DFT results

r2SCAN gives Co2Pt intermetallic (Pnma) an incompressibility of 219 GPa.
r2SCAN gives K5Na3Nb3O24Ta5 (P1) an incompressibility of 165 GPa.
r2SCAN predicts that K2Er2B2SeO10 (P21/c) has an incompressibility of 125 GPa.
r2SCAN predicts that Sc2Cu17 intermetallic (P6_3/mmc) has an incompressibility of 141 GPa.
r2SCAN predicts that aluminium vanadate (AlVO4) (P-1) has an incompressibility of 122 GPa.
r2SCAN+U predicts that the nickel niobium oxide Ni4Nb2O9 (P-3c1) has an incompressibility of 188 GPa.
r2SCAN predicts that orthorhombic calcium metagermanate perovskite has an incompressibility of 199 GPa. In experiments on it, the bulk modulus is 198 GPa (perovskite).
r2SCAN+rVV10 gives zinc-blende beryllium polonide (F-43m) an incompressibility of 52 GPa.